Calculated properties

r2SCAN+rVV10 run on trigonal AlGeSe3 in #162 (remark: no self-trapped carrier was found) finished: STH binding energy = 0.00 eV
r2SCAN+rVV10 run on AgZn2InTe4 in I-42m (remark: no self-trapped carrier was found) finished: STH binding energy = 0.00 eV
r2SCAN run on AgCuAl2O4 in P-6m2 (remark: no self-trapped carrier was found) finished: STH binding energy = 0.00 eV
r2SCAN+rVV10 run on orthorhombic S3SrTe in #33 (remark: no self-trapped carrier was found) finished: STH binding energy = 0.00 eV